Q: What does DFT-HSE06 give for the (100) surface of V5Sn (Cmmm) (6.5 Å film) (remark: doubtful: it includes the strain energy of another functional's geometry)?
A: The specific surface energy is 2.5 J m-2.

Q: What does DFT-r2SCAN give for the (110) surface of Y2NiF8 (C2/m) (5.5 Å film)?
A: The specific surface energy is 1.1 J m-2.

Q: What does optB86b-vdW give for the rhombohedral ruthenium(0001) surface (R-3m) (4.3 Å slab)?
A: The specific surface energy is 2.9 J m-2.

Q: What does DFT-r2SCAN give for the tetragonal BaMg<sub>2</sub>Si<sub>2</sub>(100) surface (I4/mmm) (9.2 Å slab)?
A: The specific surface energy is 0.9 J m-2.

Q: What does DFT (LDA) give for the (001) surface of NiSbTe (P213) (6.3 Å film) (remark: doubtful: it includes the strain energy of another functional's geometry)?
A: The specific surface energy is 0.7 J m-2.

Task: estimate the PET-OMat-S (machine-learned potential) result for the wurtzite-derived Mg<sub>2</sub>SbN<sub>3</sub>(110) surface (5.1 Å slab).
Answer: specific surface energy 1.5 J m-2

Task: estimate the CHGNet 0.3.0 (machine-learned potential) result for the orthorhombic AgCu<sub>6</sub>(010) surface (Immm) (7.0 Å slab).
Answer: specific surface energy 1.0 J m-2

Q: What does SevenNet-l3i5 (machine-learned potential) give for the rhombohedral PdNiCu<sub>2</sub>(11-20) surface (R-3m) (6.5 Å slab)?
A: The specific surface energy is 1.6 J m-2.

Task: estimate the r2SCAN+D3(BJ) result for the hexagonal KScO<sub>2</sub>(11-20) surface (P6<sub>3</sub>/mmc) (4.8 Å slab).
Answer: specific surface energy 1.5 J m-2

Q: What does DFT-HSE06 give for the tetragonal Fe<sub>4</sub>Pt<sub>4</sub>Ni(100) surface (I4/mmm) (8.1 Å slab) (remark: doubtful: it includes the strain energy of another functional's geometry)?
A: The specific surface energy is 2.1 J m-2.

Q: What does DFT-r2SCAN give for the (100) surface of SrAg2GaGe (I4mm) (4.5 Å film) (remark: doubtful: it includes the strain energy of another functional's geometry)?
A: The specific surface energy is 0.9 J m-2.

Q: What does DFT-PBEsol give for the monoclinic TiGa<sub>2</sub>F<sub>8</sub>(010) surface (C2/m) (3.4 Å slab)?
A: The specific surface energy is 0.7 J m-2.